Calculations on the dissociation of adsorbed CHCCHC into adsorbed CCHCC and H on the Al/Ru-terminated RuAl(110) surface with RPBE//rev-vdW-DF2 (remark: not checked against measurements) yield a ΔE_rxn (species adsorbed separately) of 0.08 eV.
Calculations on an H atom (neighbours In at 1.91 Å (which has 5 O), In at 1.99 Å (5 O); nearest O at 2.70 and 2.75 Å) at an O vacancy holding two H (charge +2; as one H on metal and a hydroxyl; the missing O was bonded to 3 In; nearest metals In at 1.9 Å, In at 2.3 Å, In at 2.7 Å, Zn at 3.3 Å and Zn at 3.4 Å) in amorphous indium zinc oxide with an atomic In:Zn ratio of 1:1 with HSE06 on r2SCAN geometries (remark: such values missed their lab check, which had only other elements; a learned potential made the glass; includes a lasting rearrangement of the glass) yield a ²H C_Q of 0.061 MHz and a quadrupole asymmetry parameter η of 0.05.
Calculations on Zr on Y's site next to interstitial O in cubic Y2O3 (Ia-3) (charge +1, on the Y site with 6 O at 2.25 to 2.33 Å) with DFT (r2SCAN) yield a Bader charge of one O atom 3.1 Å from the defect center of -1.43 e, a Bader charge of one Y atom 3.3 Å from the defect center of 2.21 e, a Bader charge of one O atom 3.5 Å from the defect center of -1.45 e, a Bader charge of one Y atom 3.7 Å from the defect center of 2.20 e, a Bader charge of one O atom 3.8 Å from the defect center of -1.46 e and a Bader charge of one O atom 3.9 Å from the defect center of -1.46 e.
With r2SCAN+rVV10, we obtain for the reaction Si-H* + Zr(NEtMe)4 → Si-NEtMe* + ZrH(NEtMe)3 (ligand's swap with surface hydrogen) on Si(100)-(2×1), with one H on each dimer atom (1.18 nm² cell) (remark: crowded by its periodic images; the saddle covers only part of the step) a TS bond length of the new Si-N bond of 2.44 Å, a TS bond length of the new Zr-H bond of 2.22 Å, a TS bond length of the scissile Si-H bond of 1.51 Å and a TS bond length of the scissile Zr-N bond of 2.19 Å.
With RPBE ΔSCF on r2SCAN+rVV10 geometries, we obtain for a C atom (in CH3Ga; bonded to 3 H and Ga) of reacted GaMe3 (split into CH3Ga (on Ta) and 2 × CH3 (on Ta)) on pristine Ta(110) (0.81 nm⁻² coverage) (remark: its lab check passed, but had no case like this; other products may be lower; a charge-transfer final state, so the main line may lie higher) a C 1s BE (vs. EF, one-point calibration to experiment) of 283.79 eV.
Calculations on an H interstitial defect near the Si₃N₄–GaN(11̄00) interface (0.0 Å from interface 2 on the GaN side, binds 1 N when charged +1 and 1 Si when charged -1) with TASK (remark: one site in one model; a metastable level in HSE06; the defect moves or rebonds away from this site; the H stays a proton, with its electrons on the stack's own atoms; its depth differs with its charge; the same calculation in HSE06 missed its lab check) yield an E(0/-1) − EV, with EV of GaN of 2.20 eV.
Calculations on the N_B defect in hexagonal BN (at the measured lattice, charge -1, spin 1/2, about Cs symmetry, nucleus: B with 3 N at 1.45 to 1.48 Å, 2.5 Å from the atom with the most spin, mean of 2 alike) with PBEsol on HSE06 geometries (remark: a lower, rearranged state exists) yield a ¹¹B isotropic HFCC of 10.6 MHz, an A_dip(¹¹B) (A∥ = A_iso + 2A_dip) of 2.69 MHz, a CQ(¹¹B) of 3.01 MHz and a spin density integrated over the atom's Voronoi cell of 0.042 electrons.
Calculations on in-diffusion of H at N-terminated ε-TaN(101̄1) (θ_H = 1.2 atoms/nm², lowest surface minimum → lowest subsurface minimum ≤ 2.15 Å deep, tunneling excluded) with BEEF-vdW + harmonic transition-state theory on rescaled rev-vdW-DF2 geometries and vibrations (remark: not checked against measurements) yield a log₁₀(k/s⁻¹) at 200 °C of -2.4, a log₁₀(k/s⁻¹) at 300 °C of 0.3 and a log₁₀(k/s⁻¹) at 400 °C of 2.2.
Calculations on Si2N2O (Cmc21) (sinoite structure, axes c < b < a, in tension along [010], other stresses relaxed) with RPBE yield a Cauchy stress at 30% tensile strain of 45.5 GPa and a Cauchy stress at 32.5% tensile strain of 31.9 GPa.
Calculations on a Ru atom (bonded to H and 6 C, and to 2 Si and Ge of the surface) of intact adsorbed Ru(EtCp)2 on bare Si0.5Ge0.5(100), with buckled dimers (p(2×2)) (coverage 0.82 per nm²) with HSE06 ΔSCF on r2SCAN+rVV10 geometries (remark: its lab check passed, but had no case like this; one random arrangement of the alloy; partly dissociated, with a bond stretched by over 18%; its calibration, in a metal, may not carry over; less sure for a transition metal in a compound) yield a Ru 3d5/2 core-level binding energy (CLBE, from the surface's pre-adsorption vacuum level, aligned to one measured peak) of 285.33 eV.
Calculations on Ge_Al-Zn_Al in corundum (Al₂O₃) (charge 0, atom: Ge with 6 O at 1.89 to 1.91 Å, part of the defect) with HSE06 ΔSCF on r2SCAN geometries (remark: such values missed their lab check) yield a Ge 2p BE shift referenced to the germanium-on-aluminum defect with charge +1 of -0.69 eV.
Calculations on the reaction O-SbCl2* + H2O + H2O → O-SbCl(OH)* + HCl + H2O (co-reactant's ligand exchange; following O-H* + SbCl3 → O-SbCl2* + HCl; the grafted Sb is bonded to one O of the surface) on α-cristobalite SiO₂(101) with single silanols (one OH per surface Si) at 4.9 per nm² (in-plane supercell area 1.63 nm²) with transition-state theory on r2SCAN+rVV10 (remark: this method missed its lab check on barriers; the products lie above the transition state; the saddle may be that of another motion) yield a log10(k/s⁻¹) from the adsorbed state at 100 °C of 4.1, a log10(k/s⁻¹) from the adsorbed state at 200 °C of 5.7, a log10(k/s⁻¹) from the adsorbed state at 300 °C of 6.7 and a log10(k/s⁻¹) from the adsorbed state at 400 °C of 7.4.
With ωB97M-V//r2SCAN+rVV10, we obtain for the reaction C2H5* + H* → C2H6(g) (recombinative desorption) at two top atoms that face each other across a trough (Al-C2H5 and Sb-H) on otherwise clean AlSb(110) (1.61 nm² cell) (remark: not checked against measurements) a reaction energy with products at infinite separation of -0.46 eV, an energy change of reaction up to the adsorbed products of -0.80 eV and a desorption energy E_des (gaseous product) of 0.34 eV.
With DFT (PBEsol), we obtain for a single Ag adatom on Hf(0001) (remark: the same calculation in r2SCAN+rVV10 missed its lab check on metal adatoms) an adatom binding energy relative to the free atom (negative = bound) of -3.363 eV.
With DFT (r2SCAN), we obtain for a Zn atom (bonded to 4 O; to 3 O without the defect; 3.36 Å from the defect) at interstitial H (charge +1; as a hydroxyl; nearest metals Ga at 2.4 Å, Zn at 2.6 Å, Ga at 2.7 Å, Ga at 2.9 Å and Zn at 3.0 Å) in amorphous InGaZnO_x (In/Ga/Zn molar ratio 1/3/2) (remark: such values missed their lab check; a learned potential made the glass) a ⁶⁷Zn C_Q of -36.1 MHz and a quadrupole asymmetry parameter η of 0.37.
Calculations on the band of the symmetric N-H stretch of weakly hydrogen-bonded NH2 bonded to Si (3 modes per cell) at the reacting site before the step N-H* + Si(nPr)(OMe)3 → N-Si(nPr)(OMe)2* + MeOH on β-Si₃N₄(0001) covered with NH₂ (6.0 nm⁻²) and NH (6.0 nm⁻²) (1.5 nm² per periodic cell) with DFT (PBEsol) (remark: not checked against measurements) yield an integrated IR absorption intensity per cell, polarised along the surface normal of 5.7 km/mol.